## cyclo[CCHCHCHCHCH]* → cyclo[CCCHCHCHCH]* + H* on Ir(111)
rev-vdW-DF2 results
breaking C-H bond distance at the TS: 1.23 Å
magnitude of the imaginary frequency at the transition state in the rigid-slab approximation: 42 1/cm
net adsorbate charge at the transition state from Bader analysis: -0.11 e
ΔE_ZPE‡ for the forward reaction: -0.07 eV

## Cl atom loss from gas-phase WCl2Br⁻ to give WClBr⁻
ωB97M-V//ωB97X-D3(BJ) results
remark: not checked against measurements; a ground state's spin is unsure
E_diss at 0 K: 4.51 eV

## clean TiN(100), surface Ti atom (bonded to 5 N, and to Cl of the adsorbate; 0.1 Å below the adsorbate-free surface's top heavy atom; one of 2 alike) beside reacted SiH2Cl2 (split into ClH2Si (on Ti) and Cl (on Ti)), coverage 0.86 per nm²
r²SCAN+rVV10 results
remark: other products may be lower
shortest Ti–N bond length: 2.08 Å
maximum bond distance r_max(Ti–N): 2.13 Å
substrate–adsorbate bond distance d(Ti–Cl): 2.60 Å

## a-Si3N4 with 4.3 NH2/nm² and 4.3 NH/nm², reaction Ru(PhEt)(Et-chd) → Ru(PhEt)* + Et-chd (Ru(PhEt)(Et-chd) = (1-ethyl-1,4-cyclohexadiene)(ethylbenzene)ruthenium) at a full inhibitor layer of acetic acid (bound by AcOH + NH2* → C2H3O2* + NH3; 4.3 per nm²), 1.16 nm² cell
r²SCAN+rVV10 results
remark: not checked against measurements; from a constrained structure, not a true saddle; its edge-sharing tetrahedra may be unusually reactive; one patch of a glass that a learned potential made; the products lie above the transition state; the slab has a lower form
energy of the transition state with respect to the separated reactants: 1.83 eV
shift of the transition-state energy by the inhibitor, inhibited less uninhibited surface, each at its best site: 0.74 eV

## clean stepped Si(001)-2×1 with rebonded SB steps, reaction GeH2(g) → GeH2* (addition to dangling bonds; the Ge atom bridges the two sites) at two neighbouring rebonded atoms at a step's foot (bare Si and bare Si), 4.73 nm² cell
r²SCAN+rVV10 results
remark: a structure isn't fully relaxed; the steps were kept buckled, though a level form with spins is lower in some methods
change in the product's energy relative to the separated reactants on including ZPE: 0.15 eV

## gas-phase abstraction MoH2Cp2 + Cl → MoHCp2 + HCl
r²SCAN-D4//ωB97X-D3(BJ) results
remark: the same calculation in ωB97M-V missed its lab check on transition metals' reaction enthalpies
reaction enthalpy ΔHr (298 K): -147.6 kJ/mol

## cleavage of iodine from surface-bound SiBr3I, with SiBr3 and I both staying adsorbed, on Mo3Si(110) terminated by silicon
r²SCAN+rVV10//rev-vdW-DF2 results
remark: not checked against measurements
reaction energy with each species adsorbed separately: -1.56 eV

## amorphous oxide of In and Ga in the atomic ratio 1:1, O atom (neighbours Ga at 1.88 Å (which has 5 O), Ga at 2.05 Å (5 O), In at 2.10 Å (5 O), In at 2.37 Å (6 O)), defect-free, quenched sample 3, 1 eV broadening, energy scale calibrated to ZnO's measured peak
r²SCAN with half a core hole results
remark: not checked against measurements; a learned potential made the glass
oxygen K-edge photoabsorption cross section at peak 1 of 3: 1.19 Mb
O K-edge XAS peak cross-section (peak 2 of 3): 1.02 Mb
σ_abs at the 3rd of 3 O K-edge peaks: 0.53 Mb